exchange reaction MoH2Cl2(g) + BH3(g) → MoH3Cl(g) + BH2Cl(g) by ωB97X-D3(BJ) => R_Mo–Cl (reacting bond in reactant 1) 2.23 Å, Mayer bond index for the Mo-Cl bond that reacts in the first reactant 1.09, atomic charge of Mo in the first reactant from Hirshfeld population analysis 0.56 e, second reactant's reacting B–H bond length 1.20 Å, Mayer's bond order for the reacting boron-hydrogen bond in the second-listed reactant 0.98, Hirshfeld atomic charge q(B) in the second reactant 0.18 e
gas-phase reaction MoO(NH2)Cl3 + NH3 → MoO(NH2)2Cl2 + HCl by ωB97X-D3(BJ) => R_Mo–Cl (reacting bond in reactant 1) 2.32 Å, Mayer bond index for the Mo-Cl bond that reacts in the first reactant 1.02, atomic charge of Mo in the first reactant from Hirshfeld population analysis 0.84 e, second reactant's reacting H–N bond length 1.01 Å, Mayer's bond order for the reacting hydrogen-nitrogen bond in the second-listed reactant 1.00